Calculated properties

CuInCl₄ (space group I-4) by PET-OMAD-S (machine-learned potential) → min. optical phonon freq. at Γ (imag. as negative) 55.66 cm⁻¹
In3Ga2Sb5 (space group I-4m2) by PET-OMAD-S (machine-learned potential) → min. optical phonon freq. at Γ (imag. as negative) 37.40 cm⁻¹, orientation-averaged phonon thermal conductivity at room temperature 8.348 W m⁻¹ K⁻¹, basal-plane (⊥ c) lattice thermal conductivity at room temperature 9.365 W m⁻¹ K⁻¹, mean κ_lat of the monoisotopic crystal at room temperature 8.400 W m⁻¹ K⁻¹
VCoGe (space group F-43m) by DFT (PBEsol) → min. optical phonon freq. at Γ (imag. as negative) 257.0 cm⁻¹, birefringence (ne − no) 0.000
Sn₄C₅ (space group I4/m) by r2SCAN meta-GGA → min. optical phonon freq. at Γ (imag. as negative) 109.1 cm⁻¹